BaGd2NiO5 in Immm by HSE → calculated E_g 3.59 eV
RbNiVO4 in R-3 by r2SCAN+U → Ni quadrupolar coupling constant C_Q (absolute value) 1.43 MHz, highest nuclear quadrupole resonance frequency of nickel 0.716 MHz, electric field gradient V_zz at V -1.10 ×10²¹ V/m², EFG asymmetry (V) 0.00, V quadrupolar coupling constant C_Q (absolute value) 1.38 MHz, highest nuclear quadrupole resonance frequency of vanadium 0.296 MHz
CoNi2Ir in I-4m2 by r²SCAN → DOS at E_F with SOC 0.79 per eV per atom, cohesive energy including spin-orbit coupling 5.05 eV atom⁻¹
Sc2Pd9Pt in P4/mmm by r²SCAN → average Bader volume of Sc 9.8 Å3, average Bader volume of Pd 16.5 Å3, average Bader volume of Pt 17.4 Å3
Li2BaIn2Sn2 in R-3m by r²SCAN → unscreened plasma frequency 1.59 eV, root-mean-square Fermi velocity 4.81 ×10⁵ m/s, ρλ 103 ×10⁻¹⁶ Ω m², lowest free-carrier plasma energy 1.21 eV, max. plasma freq. 1.75 eV, figure of merit ρλ along the optimal transport axis 84.4 ×10⁻¹⁶ Ω m²
Ti6TaZn5 in Immm by r²SCAN → calculated E_g (with SOC) 0.00 eV
TiNb2Ir in Ama2 by r²SCAN → shortest Ti–Nb distance 2.54 angstrom, nearest-neighbour Nb–Nb distance 2.55 angstrom, shortest Nb–Ir distance 2.83 angstrom
Ba2NiTe2F2 in P-4m2 by r²SCAN → partial DOS of Ba 5d states at E_F per eV and Ba atom 0.12, partial DOS of Ni 3d states at E_F per eV and Ni atom 1.16, partial DOS of Te 5s states at E_F per eV and Te atom 0.010, partial DOS of Te 5p states at E_F per eV and Te atom 0.70, partial DOS of F 2p states at E_F per eV and F atom 0.011
V2WCr in Immm by r²SCAN → unscreened intraband plasma energy 6.44 eV, smallest principal Drude plasma energy ħω_p 5.86 eV, energy of the lowest-lying plasmon 12.30 eV, α_s (opaque sample) 35 %, visible light transmission (VLT) through a 10 nm film 15 %, hyperbolic bandwidth 0.00 eV
Zr2PtSi2 in C2/m by r²SCAN → bulk modulus 170 GPa
MgInNpCl6 in P-31c by r2SCAN+U → total magnetic moment per atom 0.44 μB/atom
Tb2Cu(SO4)2(OH)4 in P2_1/c by r2SCAN+U → 3p orbital population per S atom (occupied states) 1.2, DOS-weighted average of E − E_VBM over occupied S 3p states -6.94 eV, 2p orbital population per O atom (occupied states) 4.9, DOS-weighted average of E − E_VBM over occupied O 2p states -3.49 eV